DFT results

Sn2CdSeTe2 [P3m1], on the lattice of Sn2GeSeTe2 | DFT-PBEsol | isotropic shear modulus μ (Hill approximation): 21.03 GPa | Young's modulus E in the Hill approximation: 55.87 GPa | second-order elastic constant C11: 83.62 GPa | second-order elastic constant C12: 36.17 GPa | second-order elastic constant C13: 44.05 GPa | second-order elastic constant C33: 72.52 GPa
Sr2RuSnO6 [P4/mmm, No. 123] | MACE-MPA-0 (machine-learned potential) | isotropic shear modulus μ (Hill approximation): 72.84 GPa | Young's modulus E in the Hill approximation: 188.5 GPa | second-order elastic constant C11: 257.5 GPa | second-order elastic constant C12: 103.3 GPa | second-order elastic constant C13: 97.55 GPa | second-order elastic constant C33: 260.2 GPa
ordered Sc0.6In0.4N [I4/mmm, No. 139] | PET-OMAD-S (machine-learned potential) | isotropic shear modulus μ (Hill approximation): 121.4 GPa | Young's modulus E in the Hill approximation: 299.5 GPa | second-order elastic constant C11: 374.5 GPa | second-order elastic constant C12: 74.73 GPa | second-order elastic constant C13: 121.2 GPa | second-order elastic constant C33: 305.7 GPa
zinc metasilicate (ZnSiO3) [Pnma, No. 62] | SevenNet-0 (machine-learned potential) | isotropic shear modulus μ (Hill approximation): 119.9 GPa | Young's modulus E in the Hill approximation: 305.4 GPa | polycrystalline Poisson's ratio ν (Hill average): 0.274 | vL (polycrystal): 8.373 km/s | polycrystalline shear wave velocity: 4.673 km/s | elastic Debye temperature θD: 757.2 K
MgScSe2I [P2/m], on the lattice of MgAlSe2I | DFT-PBEsol | isotropic shear modulus μ (Hill approximation): 14.89 GPa | Young's modulus E in the Hill approximation: 38.34 GPa | polycrystalline Poisson's ratio ν (Hill average): 0.287 | vL (polycrystal): 3.385 km/s | polycrystalline shear wave velocity: 1.849 km/s
Sn2GeSiO8 [Cmmm, No. 65] | MACE-MPA-0 (machine-learned potential) | isotropic shear modulus μ (Hill approximation): 116.3 GPa | Young's modulus E in the Hill approximation: 293.7 GPa
BiFeO3 [R3c], at 5 GPa | DFT-PBEsol | isotropic shear modulus μ (Hill approximation): 44.71 GPa | Young's modulus E in the Hill approximation: 121.4 GPa | largest local magnetic moment (spin contribution): 3.319 μ_B | polycrystalline Poisson's ratio ν (Hill average): 0.357 | vL (polycrystal): 4.746 km/s; vs observed: BiFeO3 (R3c) at ambient pressure: ordered moment = 3.75 μB (for Fe)
Ge6S5Se [P2/m, No. 10] | SevenNet-0 (machine-learned potential) | isotropic shear modulus μ (Hill approximation): 19.94 GPa | Young's modulus E in the Hill approximation: 51.50 GPa | polycrystalline Poisson's ratio ν (Hill average): 0.291 | vL (polycrystal): 3.904 km/s | polycrystalline shear wave velocity: 2.120 km/s | elastic Debye temperature θD: 255.0 K
VZr3N4 [Cmmm, No. 65] | PET-OMat-S (machine-learned potential) | isotropic shear modulus μ (Hill approximation): 126.2 GPa | Young's modulus E in the Hill approximation: 320.9 GPa | polycrystalline Poisson's ratio ν (Hill average): 0.272 | vL (polycrystal): 7.628 km/s | polycrystalline shear wave velocity: 4.272 km/s | elastic Debye temperature θD: 628.5 K
CoAuSn8 [C222, No. 21] | MACE-MPA-0 (machine-learned potential) | isotropic shear modulus μ (Hill approximation): 17.54 GPa | Young's modulus E in the Hill approximation: 47.66 GPa
HgZnSeTe [P3m1, No. 156] | PET-OMAD-S+D3(BJ) (machine-learned potential) | isotropic shear modulus μ (Hill approximation): 11.44 GPa | Young's modulus E in the Hill approximation: 31.95 GPa | second-order elastic constant C11: 59.54 GPa | second-order elastic constant C12: 44.89 GPa | second-order elastic constant C13: 41.39 GPa | second-order elastic constant C33: 95.09 GPa
GeWO5 [Pmma, No. 51] | CHGNet 0.3.0 (machine-learned potential) | isotropic shear modulus μ (Hill approximation): 83.87 GPa | Young's modulus E in the Hill approximation: 222.2 GPa | polycrystalline Poisson's ratio ν (Hill average): 0.325 | vL (polycrystal): 6.790 km/s | polycrystalline shear wave velocity: 3.459 km/s | elastic Debye temperature θD: 512.9 K